DD-r2SCANH+SOC predicts that AlSiTe3 [P-31m] has a theoretical energy gap of 1.6 eV. PBEsol predicts that Gd2Co5IrPt4 [Immm] has a volume of 16 Å³ per atom. LDA gives Al3BN2P2 [P-4m2] (remark: doubtful: the gap is so narrow that the bands may be inverted) a reciprocal of the direction-averaged inverse hole effective mass of 0.413 mₑ. rVV10 predicts that PbSnS2 [Amm2] has a frequency of the lowest Γ-point optical mode (negative values denote imaginary frequencies) of -78.95 cm^-1. HSE06+D3(BJ) gives Zr2SSe2Te [Pm] (+2.4% strain along [001], no Poisson relaxation) a theoretical energy gap of 0.2 eV. PBEsol gives Sc5FePo6 [P-31m] (remark: not the ground state) an aggregate shear-wave velocity VS of 1.774 km/s and a θD from elastic constants of 198.5 K. PET-OMat-S (machine-learned potential) predicts that Cr2Ir [Fd-3m] (remark: without LO-TO splitting) has an ω_max(Γ) of 291 cm^-1. r2SCAN predicts that MgGe2HgTe4 [P2/m] (in the MgSn2HgTe4 lattice) (remark: without LO-TO splitting) has an ω_max(Γ) of 174 cm^-1. HSE06 predicts that Ti7Mo [P4/mmm] has a volume of 17 Å³ per atom. r2SCAN predicts that NbO [Pm-3m] (uniaxially strained by -1% along [111]) has a c-axis resistivity–mean free path product of 10.91 10⁻¹⁶ Ω m², an elastic strain energy of 1.237 meV atom⁻¹ and a uniaxial stress σ (positive in tension) of -3.175 GPa. r2SCAN predicts that BaSr2As2 [P-3m1] (remark: without LO-TO splitting) has an ω_max(Γ) of 158 cm^-1. WC predicts that Tl3TaSe4 [I-43m] has a formation enthalpy of -0.5 eV atom⁻¹. MACE-MPA-0 (machine-learned potential) gives LaPtGe2Si [I4mm] a second-order elastic constant C44 of 53.26 GPa, a Voigt-Reuss-Hill Poisson ratio ν_VRH of 0.311, a polycrystalline P-wave velocity of 4.375 km/s, an aggregate shear-wave velocity VS of 2.293 km/s and a θD from elastic constants of 281.9 K. EAM (force field) gives Pd5AuCu2 [I4/mmm] a volume of 14 Å³ per atom. r2SCAN+D3(BJ) predicts that Ba2CdSbO6 [Fm-3m] has a volume of 15 Å³ per atom. G0W0+BSE gives ZrO2 [P42/nmc] (-2% equibiaxial strain in (100)) a 589 nm refractive index with excitonic contributions included of 2.353. As measured, ZrO2 (tetragonal, P42/nmc) has a refractive index of 2.05 (film, visible region, approximate). r2SCAN predicts that BaCuZnAs2 [I-4m2] has a formation enthalpy of -0.7 eV atom⁻¹. r2SCAN gives Y2In2Se [C2/m] a density of electronic states g(E) within roughly 0.4 eV on either side of the Fermi level of 0.233 states/eV per atom and a maximum zone-centre vibrational frequency of the computational cell of 203.8 cm^-1. B3LYP+SOC gives In6AlAs7 [R3m] a theoretical energy gap of 0.6 eV. PBEsol gives MgHgCdS3 [Imm2] an incompressibility of 59 GPa. LDA predicts that PbGe4SSe4 [R3m] has a theoretical minimum vertical band gap of 0.260 eV. vdW-DF2 predicts that AgPdCuSn [I-4m2] has a density of electronic states g(E) within roughly 0.2 eV on either side of the Fermi level of 0.423 states/eV per atom, a ⟨vF⟩ of 7.792 10⁵ m/s, an orientationally averaged unscreened plasma frequency of 6.300 eV, a free-carrier plasma energy in the ab plane of 6.207 eV, an intraband plasma energy for polarisation parallel to the c axis of 6.481 eV and a direction-averaged ρλ of 10.48 10⁻¹⁶ Ω m². PBEsol predicts that Sn3Si7 [I-4m2] (at 0.5 GPa) has a frequency of the lowest Γ-point optical mode (negative values denote imaginary frequencies) of 28.10 cm^-1. r2SCAN gives K2HgSnSe4 [I-42m] (at 4 GPa) (remark: without LO-TO splitting) an ω_max(Γ) of 250 cm^-1.